Computed values

## pair of neutral Ar and Re atoms in vacuum, spin treatment: unrestricted, state: lowest found
scalar-relativistic r²SCAN results
Nα − Nβ at R = 2.2 Å: 5
Nα − Nβ at R = 2.4 Å: 5
Nα − Nβ at R = 2.6 Å: 5
Nα − Nβ at R = 2.8 Å: 5
Nα − Nβ at R = 3 Å: 5
Nα − Nβ at R = 3.25 Å: 5

## gaseous SnCl3(OSiMe3), name: trichloro(trimethylsiloxo)tin
ωB97M-V without VV10//ωB97X-D3(BJ) results
net dipole moment: 1.90 D

## the gas-phase dissociative electron attachment e⁻ + NbOF → NbF⁻ + O
CCSD(T)//ωB97X-D3(BJ) results
remark: not checked against measurements; some of this molecule's thresholds have a large triples correction; a ground state's spin is unsure
Eth (thermochemical, 0 K): 6.57 eV

## hydroxylated α-Al2O3(0001) termination with 15.3 μ-OH/nm², surface Al atom (bonded to 5 O; 1.3 Å below the adsorbate-free surface's top heavy atom) beside intact adsorbed SnBr4, surface coverage 0.73 nm⁻²
HSE06 ΔSCF on r²SCAN+rVV10 geometries results
remark: its lab check passed, but had no case like this; its calibration, in a metal, may not carry over; a bond of the surface opens
aluminum 2p3/2 ionisation energy referred to the adsorbate-free surface's vacuum level after calibration against a single measured line: 77.93 eV

## the gas-phase dissociative ionization e⁻ + SnCl(OH) → Sn(OH) + Cl⁺ + 2 e⁻
PBE0-D3(BJ)//ωB97X-D3(BJ) results
remark: not checked against measurements
Eth (thermochemical, 0 K): 17.11 eV

## V_In with added H near the a-Al2O3/a-In3GaZn2O8 interface, a-In3GaZn2O8 side of interface 1, d = 2.3 Å
DFT-r2SCAN results
remark: one site in one model; not checked against measurements
H binding energy at fixed charge state q = 0 (free-atom reference, positive = bound): 4.82 eV
hydrogen binding energy (positive when bound, relative to the free atom) for a midgap Fermi level in amorphous In3GaZn2O8: 4.82 eV

## the gas-phase ligand exchange WCl6 + Al(C2H5)3 → W(C2H5)Cl5 + Al(C2H5)2Cl
transition-state theory with Eckart tunneling on PW6B95-D3(BJ)//ωB97X-D3(BJ) results
remark: not checked against measurements
log₁₀ of the second-order rate constant (cm³ molecule⁻¹ s⁻¹) in the infinite-pressure limit at 100 °C: -22.5
log₁₀ of the second-order rate constant (cm³ molecule⁻¹ s⁻¹) in the infinite-pressure limit at 200 °C: -21.1
log₁₀ of the second-order rate constant (cm³ molecule⁻¹ s⁻¹) in the infinite-pressure limit at 300 °C: -20.1
log₁₀ of the second-order rate constant (cm³ molecule⁻¹ s⁻¹) in the infinite-pressure limit at 400 °C: -19.4

## stack of HfO2 (monoclinic, (010) orientation) between TiN(001) electrodes with its oxygen content raised by 3.7 atoms/nm², added Al atom (bonded to 1 O at 1.84 Å and 5 N at 2.03 to 2.28 Å; in the electrode's outer plane) at Al on Ti's site (in the electrode's outer plane) in a stack
LAK ΔSCF on r²SCAN geometries results
remark: atoms' shifts narrowly missed their lab check; one small model of the interface; the oxide's binding energies are probably too high
Al 2p XPS peak position in binding energy (EF = 0, calibrated to one measured peak): 74.61 eV

## individual Ru atom on the (111) surface of Ir, without surface reaction
r²SCAN+rVV10 results
remark: this method missed its lab check
adatom adsorption energy vs. free atom, sign chosen so that positive means bound: 4.95 eV

## zinc-blende ZnSe in F-43m, Ti on Zn's site
DFT-HSE06 results
shortest Ti–Se separation, defect charge +2: 2.40 Å
displacement of Ti from the lattice site in charge state +2: 0.06 Å
shortest Ti–Se separation, defect charge +1: 2.48 Å
displacement of Ti from the lattice site in charge state +1: 0.07 Å
shortest Ti–Se separation, defect charge 0: 2.53 Å
displacement of Ti from the lattice site in charge state 0: 0.04 Å

## As dangling bond (back-bonds to one As, one Ga and one In) near Al2O3 on In0.5Ga0.5As(001) with an As-terminated surface, 1.4 Å into the In0.5Ga0.5As from interface 2, the lower As-terminated (001) face of In0.5Ga0.5As against Al2O3, total charge 0, reaction: among the atoms of As• + HCl, a step that breaks As-H and forms As-H
r²SCAN+rVV10 results
remark: one path at one site in one model; not checked against measurements
formation energy of the initial state from the neutral dangling bond and gas-phase HCl: -1.17 eV
relative energy of the final state (zero: separated neutral dangling bond and HCl gas molecule): -1.29 eV
reaction energy from isolated reactants to isolated products: 1.60 eV

## the reaction star-C4* → CCC* + C* on Si-terminated TaSi2(10-12), star-C4: three bare carbon atoms around a fourth
harmonic transition-state theory on rev-vdW-DF2 results
remark: this method missed its lab check on barriers; the surface itself rearranges
log10 of the rate constant of the forward reaction in s⁻¹ at 200 °C: 4.4
log10 of the rate constant of the forward reaction in s⁻¹ at 300 °C: 6.0
log10 of the rate constant of the forward reaction in s⁻¹ at 400 °C: 7.1

## monoclinic hafnium dioxide in P21/c, (N_i + Si_Hf) complex, charge 0, spin 1/2, about C1 symmetry, nucleus: Hf with 6 O at 2.03 to 2.21 Å and 1 N at 2.32 Å, 2.32 Å from the atom with the most spin
PBEsol on HSE06 geometries results
remark: this charge is never the stable one; the isotropic part lacks core polarization
isotropic hyperfine coupling constant of ¹⁷⁷Hf: -10.1 MHz
¹⁷⁷Hf dipolar HFC A_dip (A∥ = A_iso + 2A_dip): -0.93 MHz

## C6H5C2H5 adlayer on Ru(10-15), 1.35 nm² cell, PhEt: ethylbenzene
rev-vdW-DF2 results
Φ at 3.0 adsorbates per nm²: 3.31 eV
layer-averaged Bader charge of the adsorbates at a surface density of 3.0 nm⁻²: -0.49 e

## copper (Cu) in Fm-3m, O_i–S_Cu defect pair, 3.85 Å pair in a 108-site cell, 1 host atom common to both first shells, O–Cu coordination number 6
DFT-r2SCAN results
off-centre shift of sulfur relative to its lattice site: 0.18 Å

## a-InGaZnO4 (low density, 5.24 g/cc), O atom (bonded to 1 In and 3 Zn; 2.88 Å from the defect) at interstitial H (charge -1; as H on metal; nearest metals Zn at 1.6 Å, Zn at 1.7 Å, In at 3.3 Å, Zn at 3.4 Å and Zn at 3.4 Å)
HSE06 on r²SCAN geometries results
remark: such values missed their lab check; a learned potential made the glass; usually not the lowest form at this charge
¹⁷O C_Q: 3.24 MHz

## diamond cubic silicon in Fd-3m, (In_Si + B_Si) complex, charge -1, spin 1/2, about C3v symmetry, nucleus: Si with 4 Si at 2.36 Å, 5.69 Å from the atom with the most spin, mean of 3 alike
DFT-HSE06 results
remark: the isotropic part lacks core polarization
²⁹Si a_iso: -6.45 MHz
anisotropic ²⁹Si hyperfine constant b (A∥ = a + 2b): -1.80 MHz

## gas-phase reaction CH3CH(CH3)OH → CH3CHOH + CH3
ωB97M(2)//PBE0-D3(BJ) results
remark: not checked against measurements
enthalpy of reaction at 298 K: 367.1 kJ/mol

## wurtzite InN in P63mc, interstitial C
DD-RSH-CAM + a hydrogenic model with r²SCAN's band mass results
remark: an unsure finite-size correction; a lower state may be missing; this method missed its lab check
(0/+1) level relative to the valence band maximum: 0.68 eV
(0/+1) level's depth below the conduction band minimum: 0.00 eV

## amorphous GaZnO_x (Ga/Zn = 2/1), Ga atom (bonded to 6 O; to 5 O without the defect; 3.81 Å from the defect) at an O vacancy holding one H (charge +1; as H on metal; the missing O was bonded to 2 Ga and 1 Zn; nearest metals Ga at 1.8 Å, Zn at 2.0 Å, Ga at 2.5 Å, Zn at 3.1 Å and Ga at 3.3 Å)
LAK on r²SCAN geometries results
remark: such values missed their lab check; a learned potential made the glass
gallium-71 quadrupolar coupling C_Q: 17.0 MHz

## zinc blende boron arsenide, Vac_B, q = -3
DFT-r2SCAN results
remark: such values missed their lab check
mean initial-state As 3d binding energy shift of 4 atoms at 2.0 Å from the defect centre, relative to the pristine crystal: -2.50 eV

## alpha-quartz SiO2 in P3221, As on Si's site next to F on O's site, charge -1, spin 1/2, about C1 symmetry, nucleus: O with 1 Si at 1.58 Å and 1 As at 2.04 Å, 2.04 Å from the atom with the most spin
DFT-HSE06 results
remark: this charge is never the stable one
principal component of A(¹⁷O) with the smallest absolute value: -21.8 MHz
intermediate-magnitude principal value of the ¹⁷O hyperfine tensor: -23.1 MHz
¹⁷O HFC principal value Aii (greatest in magnitude): -54.4 MHz
core-polarisation term of the isotropic ¹⁷O HFCC: 7.69 MHz

## gas-phase reaction cyclo[CH2CH2CH2CH2CH2] → cyclo[CH2CH2CH2CH2CH] + H
CCSD(T)//PBE0-D3(BJ) results
enthalpy of reaction at 298 K: 401.6 kJ/mol

## Ru/Si-terminated CsCl-type RuSi(110) with one Ru atom replaced by Ti at a depth of 2.2 Å
RPBE on rescaled rev-vdW-DF2 geometries results
remark: the same calculation in rev-vdW-DF2 missed its lab check on pure metals
Ti-for-Ru substitution energy vs. solid titanium and ruthenium: 0.43 eV
energy of the impurity at this site relative to the same kind of site 4.2 Å deep (negative means more stable here): -0.57 eV